Relaxed structures from a DFT study of the etch step (*Ge)2(*GeH)Ge(OH) + H2O(g) + NH3(g) → (*Ge)2Ge(OH)2 + *GeH2 + NH3(g) (H2O breaking the Ge-Ge dimer bond, with NH3 as the proton's relay) on Ge(100)-(2×1), with one H on each dimer atom

They can include metastable forms, forms that only their symmetry keeps from distorting, and reference structures, such as a clean host or a free molecule. Many lattices were held, and may come from another functional. Learned potentials proposed many of the starting structures, and made any amorphous part.

A slab (56 Ge, 26 H and 2 O atoms), relaxed in r2SCAN+rVV10 with the first 32 atoms held:
84
Lattice="11.3135 0 0 0 11.3135 0 0 0 27.5" pbc="T T F"
H 3.677 0.849 6.007
H 9.331 0.846 6
H 4.808 1.98 6.007
H 10.467 1.982 6
H 0.846 3.674 6
H 6.505 3.677 6.007
H 1.982 4.811 6
H 7.637 4.808 6.007
H 3.674 6.503 6
H 9.334 6.505 6.007
H 4.811 7.639 6
H 10.465 7.637 6.007
H 0.849 9.334 6.007
H 6.503 9.331 6
H 1.98 10.465 6.007
H 7.639 10.467 6
Ge 2.828 0 6.937
Ge 8.485 0 6.937
Ge 0 2.828 6.937
Ge 5.657 2.828 6.937
Ge 2.828 5.657 6.937
Ge 8.485 5.657 6.937
Ge 0 8.485 6.937
Ge 5.657 8.485 6.937
Ge 1.414 1.414 8.352
Ge 7.071 1.414 8.352
Ge 4.243 4.243 8.352
Ge 9.899 4.243 8.352
Ge 1.414 7.071 8.352
Ge 7.071 7.071 8.352
Ge 4.243 9.899 8.352
Ge 9.899 9.899 8.352
Ge 11.29 0.023 9.763
Ge 2.829 2.844 9.766
Ge 8.513 2.8 9.764
Ge 0.006 5.641 9.757
Ge 5.629 5.685 9.763
Ge 2.849 8.465 9.765
Ge 8.469 8.486 9.767
Ge 5.671 11.309 9.758
Ge 4.274 1.436 11.138
Ge 7.069 4.243 11.084
Ge 9.879 7.04 11.135
Ge 1.414 9.903 11.095
Ge 1.416 4.249 11.212
Ge 7.063 9.898 11.215
Ge 9.901 1.411 11.268
Ge 4.241 7.074 11.269
Ge 2.835 0.004 12.464
Ge 5.707 2.867 12.526
Ge 8.45 5.605 12.519
Ge 11.309 8.481 12.46
Ge 0.033 2.85 12.685
Ge 2.792 5.652 12.695
Ge 5.657 8.525 12.701
Ge 8.457 11.286 12.688
Ge 1.49 1.342 14.004
Ge 7.023 1.459 14.041
Ge 4.249 4.156 14.011
Ge 9.86 4.288 14.029
Ge 7.16 7.058 14.005
Ge 1.336 7.16 14.022
Ge 9.973 9.829 14
Ge 4.159 9.985 14.033
Ge 5.13 0.531 15.297
Ge 3.344 2.283 15.298
Ge 5.583 5.726 15.307
Ge 10.791 6.182 15.283
Ge 9.036 7.967 15.288
Ge 2.291 9.027 15.286
Ge 0.524 10.79 15.255
Ge 8.664 2.655 15.388
H 9.73 1.596 15.734
O 4.511 7.012 15.989
H 2.961 2.675 16.744
H 8.122 3.204 16.704
H 11.163 5.814 16.74
H 8.645 8.337 16.739
H 0.135 11.175 16.702
H 5.496 0.156 16.752
O 6.191 4.845 16.75
H 4.034 6.675 16.758
H 2.583 8.717 16.77
H 6.823 5.374 17.251

A slab (56 Ge, 26 H and 2 O atoms), relaxed in r2SCAN+rVV10 with the first 32 atoms held:
84
Lattice="11.3135 0 0 0 11.3135 0 0 0 27.5" pbc="T T F"
H 3.677 0.849 6.007
H 9.331 0.846 6
H 4.808 1.98 6.007
H 10.467 1.982 6
H 0.846 3.674 6
H 6.505 3.677 6.007
H 1.982 4.811 6
H 7.637 4.808 6.007
H 3.674 6.503 6
H 9.334 6.505 6.007
H 4.811 7.639 6
H 10.465 7.637 6.007
H 0.849 9.334 6.007
H 6.503 9.331 6
H 1.98 10.465 6.007
H 7.639 10.467 6
Ge 2.828 0 6.937
Ge 8.485 0 6.937
Ge 0 2.828 6.937
Ge 5.657 2.828 6.937
Ge 2.828 5.657 6.937
Ge 8.485 5.657 6.937
Ge 0 8.485 6.937
Ge 5.657 8.485 6.937
Ge 1.414 1.414 8.352
Ge 7.071 1.414 8.352
Ge 4.243 4.243 8.352
Ge 9.899 4.243 8.352
Ge 1.414 7.071 8.352
Ge 7.071 7.071 8.352
Ge 4.243 9.899 8.352
Ge 9.899 9.899 8.352
Ge 11.288 0.026 9.763
Ge 2.83 2.844 9.766
Ge 8.512 2.801 9.766
Ge 0.003 5.643 9.759
Ge 5.631 5.682 9.763
Ge 2.85 8.464 9.761
Ge 8.47 8.483 9.766
Ge 5.672 11.311 9.759
Ge 4.281 1.443 11.142
Ge 7.07 4.244 11.09
Ge 9.871 7.033 11.143
Ge 1.414 9.902 11.087
Ge 1.412 4.244 11.208
Ge 7.072 9.902 11.208
Ge 9.9 1.413 11.273
Ge 4.24 7.075 11.263
Ge 2.831 0.01 12.453
Ge 5.71 2.875 12.539
Ge 8.439 5.605 12.54
Ge 11.306 8.483 12.452
Ge 0.026 2.859 12.69
Ge 2.79 5.651 12.682
Ge 5.666 8.524 12.684
Ge 8.455 11.288 12.693
Ge 1.495 1.345 14.001
Ge 4.248 4.176 14.016
Ge 1.322 7.147 14.005
Ge 7.139 7.066 14.021
Ge 9.97 9.818 14.002
Ge 4.169 9.995 14.006
Ge 7.027 1.464 14.058
Ge 9.855 4.288 14.056
Ge 2.284 9.032 15.241
Ge 5.125 0.534 15.297
Ge 3.346 2.292 15.293
Ge 10.785 6.189 15.295
Ge 9.027 7.967 15.297
Ge 0.519 10.796 15.255
H 9.847 1.468 15.44
Ge 8.755 2.563 15.386
Ge 5.653 5.659 15.366
H 4.115 7.231 16.247
O 6.641 4.663 16.477
O 4.735 6.58 16.599
H 2.96 2.671 16.741
H 11.177 5.834 16.748
H 8.65 8.353 16.744
H 2.66 8.653 16.7
H 0.172 11.142 16.72
H 5.476 0.143 16.751
H 8.413 2.906 16.829
H 6.417 4.903 17.385

A slab (56 Ge, 26 H and 2 O atoms), relaxed in r2SCAN+rVV10 with the first 32 atoms held:
84
Lattice="11.3135 0 0 0 11.3135 0 0 0 27.5" pbc="T T F"
H 3.677 0.848 6.007
H 9.331 0.846 6
H 4.808 1.98 6.007
H 10.467 1.982 6
H 0.846 3.674 6
H 6.505 3.677 6.007
H 1.982 4.811 6
H 7.637 4.808 6.007
H 3.674 6.503 6
H 9.334 6.505 6.007
H 4.811 7.639 6
H 10.465 7.637 6.007
H 0.848 9.334 6.007
H 6.503 9.331 6
H 1.98 10.465 6.007
H 7.639 10.467 6
Ge 2.828 0 6.937
Ge 8.485 0 6.937
Ge 0 2.828 6.937
Ge 5.657 2.828 6.937
Ge 2.828 5.657 6.937
Ge 8.485 5.657 6.937
Ge 0 8.485 6.937
Ge 5.657 8.485 6.937
Ge 1.414 1.414 8.352
Ge 7.071 1.414 8.352
Ge 4.243 4.243 8.352
Ge 9.899 4.243 8.352
Ge 1.414 7.071 8.352
Ge 7.071 7.071 8.352
Ge 4.243 9.899 8.352
Ge 9.899 9.899 8.352
Ge 11.292 0.021 9.764
Ge 2.827 2.844 9.767
Ge 8.513 2.8 9.765
Ge 0.006 5.642 9.76
Ge 5.629 5.685 9.764
Ge 2.85 8.464 9.766
Ge 8.469 8.486 9.767
Ge 5.672 11.308 9.76
Ge 4.27 1.435 11.138
Ge 7.069 4.243 11.086
Ge 9.879 7.042 11.138
Ge 1.414 9.9 11.098
Ge 1.42 4.252 11.219
Ge 7.062 9.893 11.218
Ge 9.903 1.412 11.269
Ge 4.241 7.075 11.273
Ge 2.835 0.002 12.467
Ge 5.701 2.868 12.523
Ge 8.445 5.611 12.521
Ge 11.311 8.479 12.467
Ge 0.037 2.848 12.688
Ge 2.798 5.655 12.708
Ge 5.66 8.518 12.709
Ge 8.466 11.277 12.687
Ge 1.489 1.338 14.009
Ge 7.009 1.441 14.024
Ge 4.264 4.158 14.026
Ge 9.87 4.302 14.024
Ge 7.156 7.048 14.024
Ge 1.335 7.159 14.035
Ge 9.974 9.823 14.009
Ge 4.153 9.979 14.036
Ge 5.122 0.525 15.3
Ge 3.342 2.284 15.301
Ge 10.788 6.189 15.298
Ge 9.029 7.97 15.3
Ge 2.287 9.025 15.3
Ge 0.52 10.791 15.264
Ge 8.623 2.687 15.359
Ge 5.567 5.746 15.364
H 9.643 1.666 15.895
O 4.357 6.95 15.931
H 8.009 3.303 16.633
H 2.962 2.671 16.748
H 11.161 5.803 16.749
H 8.641 8.352 16.746
H 0.125 11.187 16.706
H 5.507 0.152 16.751
H 2.576 8.737 16.787
H 6.812 4.518 16.93
H 4.37 6.966 16.897
O 6.124 5.195 16.972

A slab (56 Ge, 26 H and 2 O atoms), relaxed in r2SCAN+rVV10 with the first 32 atoms held:
84
Lattice="11.3135 0 0 0 11.3135 0 0 0 27.5" pbc="T T F"
H 3.677 0.849 6.007
H 9.331 0.846 6
H 4.808 1.98 6.007
H 10.467 1.982 6
H 0.846 3.674 6
H 6.505 3.677 6.007
H 1.982 4.811 6
H 7.637 4.808 6.007
H 3.674 6.503 6
H 9.334 6.505 6.007
H 4.811 7.639 6
H 10.465 7.637 6.007
H 0.849 9.334 6.007
H 6.503 9.331 6
H 1.98 10.465 6.007
H 7.639 10.467 6
Ge 2.828 0 6.937
Ge 8.485 0 6.937
Ge 0 2.828 6.937
Ge 5.657 2.828 6.937
Ge 2.828 5.657 6.937
Ge 8.485 5.657 6.937
Ge 0 8.485 6.937
Ge 5.657 8.485 6.937
Ge 1.414 1.414 8.352
Ge 7.071 1.414 8.352
Ge 4.243 4.243 8.352
Ge 9.899 4.243 8.352
Ge 1.414 7.071 8.352
Ge 7.071 7.071 8.352
Ge 4.243 9.899 8.352
Ge 9.899 9.899 8.352
Ge 11.291 0.023 9.761
Ge 2.828 2.844 9.767
Ge 8.513 2.801 9.765
Ge 0.007 5.64 9.758
Ge 5.629 5.684 9.763
Ge 2.849 8.464 9.764
Ge 8.472 8.483 9.765
Ge 5.673 11.307 9.759
Ge 4.274 1.435 11.137
Ge 7.069 4.244 11.084
Ge 9.881 7.039 11.135
Ge 1.413 9.902 11.093
Ge 1.415 4.247 11.214
Ge 7.066 9.893 11.212
Ge 9.903 1.41 11.268
Ge 4.24 7.073 11.269
Ge 2.835 0.003 12.461
Ge 5.708 2.865 12.524
Ge 8.449 5.607 12.518
Ge 11.311 8.479 12.46
Ge 0.032 2.849 12.688
Ge 2.792 5.65 12.697
Ge 5.657 8.524 12.697
Ge 8.461 11.28 12.686
Ge 1.492 1.34 14.005
Ge 7.025 1.453 14.034
Ge 4.255 4.155 14.013
Ge 9.856 4.287 14.029
Ge 7.161 7.062 14.003
Ge 1.334 7.157 14.024
Ge 9.976 9.825 14.002
Ge 4.158 9.982 14.027
Ge 5.133 0.524 15.293
Ge 3.349 2.278 15.298
Ge 5.584 5.736 15.307
Ge 10.788 6.179 15.283
Ge 9.036 7.966 15.29
Ge 2.292 9.025 15.284
Ge 0.525 10.789 15.256
Ge 8.654 2.659 15.388
H 9.717 1.607 15.76
O 4.507 7.029 15.971
H 5.501 0.143 16.745
H 2.965 2.67 16.743
H 8.087 3.223 16.687
H 11.161 5.81 16.74
H 4.017 6.695 16.733
H 8.637 8.336 16.739
H 0.136 11.174 16.703
O 6.196 4.884 16.765
H 2.583 8.717 16.768
H 6.764 5.458 17.293
